DFT results

Ta2SiNS4 in P-3m1 was studied in r2SCAN+rVV10, where its density equals 6.57 g cm⁻³, its ΔE vs. competing phases equals 227 meV atom⁻¹, its atomization energy per atom equals 5.82 eV/atom and its DOS at the Fermi level equals 0.18 per eV per atom.

Pb₄O₃I₂ in C222 was studied in r2SCAN+rVV10, where its formation energy equals -1.09 eV/atom.